Task: estimate the r²SCAN result for intermetallic Sc$_{2}$CoNiGa (Imm2, no. 44).
Answer: mean Bader charge on scandium atoms 1.49 e, mean Bader charge on cobalt atoms -1.23 e, mean Bader charge on nickel atoms -1.19 e and mean Bader charge on gallium atoms -0.57 e

Task: estimate the r²SCAN result for CeMn2Ge2 (I4/mmm, No. 139).
Answer: mean Bader charge on cerium atoms 1.47 e, mean Bader charge on manganese atoms 0.44 e and mean Bader charge on germanium atoms -1.17 e

Task: estimate the r²SCAN result for silver rhodium fluoride (Ag$_{3}$RhF$_{6}$) (P2$_{1}$/c, no. 14).
Answer: mean Bader charge on silver atoms 0.81 e, mean Bader charge on rhodium atoms 1.63 e and mean Bader charge on fluorine atoms -0.68 e

Q: What does r²SCAN give for V2FeRh (Pmma)?
A: The mean Bader charge on vanadium atoms is 0.95 e, the mean Bader charge on iron atoms is -0.73 e and the mean Bader charge on rhodium atoms is -1.17 e.

Task: estimate the r²SCAN result for Cs4RbCd3F12 (Im-3m).
Answer: mean Bader charge on cesium atoms 0.92 e, mean Bader charge on rubidium atoms 0.90 e, mean Bader charge on cadmium atoms 1.54 e and mean Bader charge on fluorine atoms -0.77 e

Task: estimate the r2SCAN+rVV10 result for fibrous red P (P$\bar{1}$, no. 2).
Answer: mean Bader charge on phosphorus atoms 0.00 e

Q: What does r2SCAN+rVV10 give for sodium lanthanum zirconium telluride (Na$_{3}$La$_{3}$ZrTe$_{8}$) (R$\bar{3}$m, no. 166)?
A: The mean Bader charge on sodium atoms is 0.85 e, the mean Bader charge on lanthanum atoms is 1.74 e, the mean Bader charge on zirconium atoms is 1.88 e and the mean Bader charge on tellurium atoms is -1.21 e.

Task: estimate the r²SCAN result for Al$_{3}$RbP$_{6}$O$_{20}$ (C222$_{1}$, no. 20).
Answer: mean Bader charge on rubidium atoms 0.92 e, mean Bader charge on aluminum atoms 2.62 e, mean Bader charge on phosphorus atoms 3.90 e and mean Bader charge on oxygen atoms -1.61 e

Task: estimate the r²SCAN result for ScHf2AgN (P4/mmm, No. 123).
Answer: mean Bader charge on scandium atoms 1.51 e, mean Bader charge on hafnium atoms 1.37 e, mean Bader charge on silver atoms -2.11 e and mean Bader charge on nitrogen atoms -2.12 e

Q: What does r²SCAN give for LiPdF4 (P21/c)?
A: The mean Bader charge on lithium atoms is 0.93 e, the mean Bader charge on palladium atoms is 1.64 e and the mean Bader charge on fluorine atoms is -0.64 e.

Q: What does r²SCAN give for intermetallic Y$_{3}$Co$_{7}$Zn$_{2}$ (R$\bar{3}$m, no. 166)?
A: The mean Bader charge on yttrium atoms is 1.56 e, the mean Bader charge on cobalt atoms is -0.59 e and the mean Bader charge on zinc atoms is -0.28 e.

Q: What does r²SCAN give for intermetallic HfVMn (Amm2, no. 38)?
A: The mean Bader charge on hafnium atoms is 1.08 e, the mean Bader charge on vanadium atoms is -0.16 e and the mean Bader charge on manganese atoms is -0.92 e.

Q: What does r²SCAN give for silver cadmium ruthenium oxide (Ag$_{3}$Cd$_{2}$RuO$_{6}$) (C2/m, no. 12)?
A: The mean Bader charge on silver atoms is 0.54 e, the mean Bader charge on cadmium atoms is 1.33 e, the mean Bader charge on ruthenium atoms is 2.15 e and the mean Bader charge on oxygen atoms is -1.07 e.

Q: What does r2SCAN+rVV10 give for C$_{14}$H$_{17}$N$_{3}$O$_{4}$ (P$\bar{1}$, no. 2)?
A: The mean Bader charge on carbon atoms is 0.46 e, the mean Bader charge on hydrogen atoms is 0.14 e, the mean Bader charge on oxygen atoms is -1.21 e and the mean Bader charge on nitrogen atoms is -1.34 e.

Q: What does r²SCAN give for intermetallic YHfCu$_{4}$ (P4/mmm, no. 123)?
A: The mean Bader charge on yttrium atoms is 1.52 e, the mean Bader charge on hafnium atoms is 1.49 e and the mean Bader charge on copper atoms is -0.75 e.

Task: estimate the r²SCAN result for YRhPdSi2 (I-4m2).
Answer: mean Bader charge on yttrium atoms 1.77 e, mean Bader charge on rhodium atoms -0.97 e, mean Bader charge on palladium atoms -0.86 e and mean Bader charge on silicon atoms 0.03 e

Q: What does r²SCAN give for Sr4Ir2Zn3 (C2/m)?
A: The mean Bader charge on strontium atoms is 1.11 e, the mean Bader charge on iridium atoms is -1.65 e and the mean Bader charge on zinc atoms is -0.38 e.

Task: estimate the r²SCAN result for intermetallic Ti$_{3}$RhPtIn$_{3}$ (P$\bar{6}$, no. 174).
Answer: mean Bader charge on titanium atoms 1.35 e, mean Bader charge on rhodium atoms -1.56 e, mean Bader charge on platinum atoms -1.67 e and mean Bader charge on indium atoms -0.28 e

Q: What does r2SCAN+U give for double perovskite MoCoBa$_{2}$O$_{6}$?
A: The mean Bader charge on barium atoms is 1.60 e, the mean Bader charge on cobalt atoms is 1.44 e, the mean Bader charge on molybdenum atoms is 2.86 e and the mean Bader charge on oxygen atoms is -1.25 e.

Q: What does r²SCAN give for Pd9Pt2Bi (P4/mmm)?
A: The mean Bader charge on palladium atoms is -0.03 e, the mean Bader charge on platinum atoms is -0.24 e and the mean Bader charge on bismuth atoms is 0.71 e.

Task: estimate the r²SCAN result for intermetallic VGaAl$_{2}$ (I$\bar{4}$m2, no. 119).
Answer: mean Bader charge on vanadium atoms 0.24 e, mean Bader charge on gallium atoms -1.35 e and mean Bader charge on aluminum atoms 0.55 e

Q: What does r²SCAN give for strontium zinc bismuth nitride (Sr$_{2}$ZnBiN) (P4/mmm, no. 123)?
A: The mean Bader charge on strontium atoms is 1.38 e, the mean Bader charge on zinc atoms is 0.54 e, the mean Bader charge on bismuth atoms is -1.64 e and the mean Bader charge on nitrogen atoms is -1.67 e.

Q: What does r2SCAN+rVV10 give for C36H34N2NiO6 (P-1)?
A: The mean Bader charge on nitrogen atoms is -1.32 e, the mean Bader charge on hydrogen atoms is 0.06 e, the mean Bader charge on nickel atoms is 1.32 e, the mean Bader charge on carbon atoms is 0.18 e and the mean Bader charge on oxygen atoms is -1.24 e.

Task: estimate the r2SCAN+rVV10 result for ThK$_{2}$I$_{2}$Br$_{4}$ (I4/mmm, no. 139).
Answer: mean Bader charge on potassium atoms 0.90 e, mean Bader charge on thorium atoms 2.36 e, mean Bader charge on iodine atoms -0.68 e and mean Bader charge on bromine atoms -0.70 e

Task: estimate the r²SCAN result for LaMgPd2Ga (I-4m2).
Answer: mean Bader charge on lanthanum atoms 1.57 e, mean Bader charge on magnesium atoms 1.52 e, mean Bader charge on palladium atoms -1.47 e and mean Bader charge on gallium atoms -0.14 e

Task: estimate the r²SCAN result for ScHf5Rh6 (Cmmm).
Answer: mean Bader charge on scandium atoms 1.58 e, mean Bader charge on hafnium atoms 1.62 e and mean Bader charge on rhodium atoms -1.62 e

Q: What does r²SCAN give for Ru2B3 (P63/mmc)?
A: The mean Bader charge on ruthenium atoms is 0.07 e and the mean Bader charge on boron atoms is -0.05 e.

Task: estimate the r²SCAN result for LiLuP4O12 (C2/c).
Answer: mean Bader charge on lithium atoms 0.91 e, mean Bader charge on lutetium atoms 2.38 e, mean Bader charge on phosphorus atoms 3.89 e and mean Bader charge on oxygen atoms -1.57 e

Q: What does r²SCAN give for intermetallic LaInAl (Pnma, no. 62)?
A: The mean Bader charge on lanthanum atoms is 1.24 e, the mean Bader charge on indium atoms is -1.07 e and the mean Bader charge on aluminum atoms is -0.17 e.

Q: What does r²SCAN give for magnesium titanium oxide (Mg$_{3}$Ti$_{2}$O$_{7}$) (Cmc2$_{1}$, no. 36)?
A: The mean Bader charge on magnesium atoms is 1.76 e, the mean Bader charge on titanium atoms is 2.34 e and the mean Bader charge on oxygen atoms is -1.42 e.

Q: What does r2SCAN+rVV10 give for Ca5Ge2As2 (Cmce)?
A: The mean Bader charge on calcium atoms is 1.38 e, the mean Bader charge on germanium atoms is -1.44 e and the mean Bader charge on arsenic atoms is -2.02 e.

Q: What does r²SCAN give for intermetallic Ti$_{4}$RhPd$_{3}$ (P4/mmm, no. 123)?
A: The mean Bader charge on titanium atoms is 1.30 e, the mean Bader charge on rhodium atoms is -1.45 e and the mean Bader charge on palladium atoms is -1.25 e.